HSE06 predicts that wurtzite-structure AlN with an overall cation-site Y fraction of 8.33% and the dopants filling adjacent cation layers along c in turn (stress-free, Al44Y4N48 cell) has a stiffened longitudinal acoustic velocity along c of 10.09 km/s.
r2SCAN+rVV10 predicts that the 180° (010) wall between ferroelectric domains of Pca21 orthorhombic ZrO2 (with the tetragonal pattern reversed and the polar layers in register, which is locally Pbca, strained across the polar axis by 0% along a and +3% along b) (remark: not checked against measurements) has a theoretical bandgap (of a single domain, on the supercell's k-mesh) of 4.31 eV, a theoretical bandgap (with the walls, on the supercell's k-mesh) of 4.19 eV, an E_VBM − E_VBM(single domain) of -0.01 eV and a conduction-band edge shift relative to a single domain of -0.13 eV.
LDA gives monoclinic (P21/c) Hf0.5Zr0.5O2 with Gd on 6.25% of the cation sites, Sc on 6.25% of the cation sites and compensating vacancies on 3.12% of the O sites (stress-free, one quasi-random Hf14Zr14Gd2Sc2O62 cell) (remark: not checked against measurements; 4f levels left out) a theoretical bandgap (counting any defect levels) of 3.60 eV.
HSE06 predicts that a Cl-on-P substitution (ClP) in zinc-blende BP (remark: unreliable, as a larger cell changes the relaxation energy greatly) has a mean energy of the phonons coupled to electron capture by a center of charge +2 of 56 meV.
r2SCAN with half a core hole gives an O atom (of a hydroxyl; neighbours In at 2.11 Å (which has 6 O), In at 2.13 Å (6 O); H at 0.973 Å; 0.97 Å from the defect) at interstitial H (charge +1; as a hydroxyl; nearest metals In at 2.6 Å, In at 2.6 Å, Ga at 2.7 Å, In at 3.1 Å and Zn at 3.2 Å) in amorphous multicomponent oxide with In, Ga and Zn cations in a mole ratio of 10:1:1 (1 eV broadening, energy scale calibrated to ZnO's measured peak) (remark: such values missed their lab check; a learned potential made the glass) an O K-edge onset energy (σ = 0.25 Mb) of 533.74 eV, an O K-edge XAS centroid (528–548 eV) of 539.77 eV, an energy of the 1st of 2 peaks in the oxygen K-edge X-ray absorption spectrum of 537.6 eV and an O K-edge photoabsorption peak location (no. 2 of 2) of 543.3 eV.
ωB97M-V//ωB97X-D3(BJ) predicts that gaseous GeClI (name: chloroiodogermylene) has a weight of Ge-centered 4p orbitals in the relaxed anion's excess-electron orbital of 83 %, a weight of I-centered 5p orbitals in the relaxed anion's excess-electron orbital of 7 %, a weight of Cl-centered 3p orbitals in the relaxed anion's excess-electron orbital of 6 % and an RMS orbital radius of the additional electron in the relaxed negative ion of 2.0 Å.
ωB97M-V//ωB97X-D3(BJ) gives gaseous Zr(NMe2)(OH)2 (name: (dimethylamido)dihydroxozirconium) (remark: more diffuse functions might bind the anion more) a negative-ion energy change on relaxing from the neutral's geometry of -0.06 eV.
r²SCAN gives an O atom (bonded to 1 Ga and 3 Zn at 1.84 to 2.14 Å) in amorphous Ga-Zn oxide (Ga:Zn = 1:1) (defect-free, quenched sample 2) (remark: such values missed their lab check; a learned potential made the glass) a ¹⁷O quadrupolar coupling constant C_Q of 2.49 MHz and a quadrupolar asymmetry of 0.79.